Computed values

Calculations on AgZrPO5 [C2/c] with GGA-PBEsol (remark: doubtful) yield a hole conductivity effective mass (directional harmonic mean) of 3.599 m_0. Calculations on ScInCu2O4 [P-3m1] (1 + 1 superlattice) with PBEsol+U yield a computed VBM–CBM gap of 1.19 eV. With GGA-PBEsol, we obtain for PbSn3Te3Se [Amm2] (remark: without LO-TO splitting) a highest phonon wavenumber at q = 0 (without LO–TO splitting) of 127 cm^-1. With r²SCAN, we obtain for In2Sc3P2N3 [C2/m] a D(E) averaged from about 0.4 eV below to about 0.4 eV above EF of 0.174 states/eV per atom.